First-principles data

| compound | system | method | remark | result |
|---|---|---|---|---|
| bond-breaking step (CH₃)₂NNH₂* → CH₃N(CH₂)NH₂* + H* on fluorine-precovered rhodium (111), 9.9 F nm⁻² | 1.01 nm² cell | harmonic transition-state theory on r2SCAN+rVV10//rev-vdW-DF2 | the same calculation in rev-vdW-DF2 missed its lab check on clean surfaces' barriers; the slab's lower magnetic state isn't used; may be too fast, as any rise to the separated fragments isn't counted | log10 of the forward rate constant in s⁻¹ at 200 °C 8.9; log10 of the forward rate constant in s⁻¹ at 300 °C 9.5; log10 of the forward rate constant in s⁻¹ at 400 °C 10.0 |
| reaction of HF with Si(OH)₃–OSi(OH)₃ (model compound for SiO₂) that cleaves the Si–O linkage in aqueous solution | 4 further explicit waters, etchant at 1 mol/L, associative path | ωB97M-V/SMD//B3LYP-D4 | this method missed its lab check | G(reactant complex) − G(separated reactants) at 25 °C 17.8 kJ mol⁻¹; G_rel of the 1st TS (forming Si–F bond, 25 °C, zero at separated reactants) 56.8 kJ mol⁻¹; Gibbs free energy of the first intermediate (adduct) relative to the separated reactants at 25 °C 25.9 kJ mol⁻¹; ΔG‡(TS2, H transfer) measured from the separated reactants at 25 °C 32.2 kJ mol⁻¹; Gibbs free energy of the second intermediate (adduct) relative to the separated reactants at 25 °C 32.0 kJ mol⁻¹; ΔG(TS3, Si–O cleavage) vs. separated reactants at 25 °C 34.0 kJ mol⁻¹ |
| surface-hydroxylated α-Al₂O₃(0001) with bridge-bonded OH at an areal density of 15.3 nm⁻² | band of the O-H stretch of OH bonded to two Al (3 modes per cell) at the reacting site after the step O-H* + HfI4 → O-HfI3* + HI, 1.4 nm² cell | PBEsol | the product may have lower forms | mean internuclear distance r of the bonds taking part in the stretch 0.973 angstrom |
| unmodified aluminum (111) | ordered monolayer of the thiol C6H6S (R-SH → RS* + ½ H2, R = phenyl), 3.63 molecules per nm², 1 per cell | r2SCAN+rVV10 on rev-vdW-DF2 geometries | not checked against measurements | WF of the uncoated surface 4.17 eV |
| β-gallia | Ca–In defect pair (Ca_Ga–In_Ga), charge +1, spin 1, on the Ga site with 6 O at a mean 2.00 Å and the Ga site with 6 O at a mean 2.00 Å, about C1 symmetry, nucleus: Ga with 4 O at 1.80 to 1.90 Å, 3.88 Å from the atom with the most spin | DD-PBE0 on HSE06 geometries | - | ⁶⁹Ga quadrupolar coupling constant CQ 34.8 MHz; net unpaired spin inside the atomic Voronoi polyhedron -0.005 electrons |
| OH-terminated α-cristobalite SiO₂(101) with 4.9 single Si-OH groups per nm² | band of the bend of OH bonded to Si (the 2nd highest in wavenumber of 6 such; one mode per cell) at the reacting site before the step Si-O-H* + HfCl4 → Si-O-HfCl3* + HCl (earlier: SiCl4 binds at O-H and loses Cl as HCl, then H2O replaces the grafted group's Cl with OH, releasing HCl (three times)), 1.6 nm² cell | PBEsol | not checked against measurements | IR intensity per cell with the field normal to the surface 5.7 km/mol |
| surface reaction Co(CO)₃(NO)(a) → Co(CO)₃(a) + NO(a) on Si-terminated CoSi₂(111) with I preadsorbed at 5.4 atoms nm⁻² | 1.12 nm² cell | rev-vdW-DF2 | this method missed its lab check on clean surfaces' barriers; only an estimate, as no saddle converged | reaction barrier measured from the adsorbed reactant 1.21 eV; transition-state level on the energy profile, with the gas-phase reactant as zero 0.91 eV |
| reaction Al(C2H5)3* → Al(C2H5)2* + C2H5* on Al-terminated γ-TiAl(110) precovered with 6.6 C2H5 per nm² | 1.37 nm² cell | optB88-vdW//rev-vdW-DF2 | the same calculation in rev-vdW-DF2 missed its lab check on clean surfaces' barriers; the barrier may be too high, as the path starts above the reactants' lowest state; the saddle has no imaginary mode on a rigid slab; the surface itself rearranges; the layer rearranges into a higher form than its reference, and a lower one may exist; may include a further rebuilding of the surface; it binds differently on the clean surface | ΔEa,app (covered − clean), with gas-phase reference states 3.61 eV |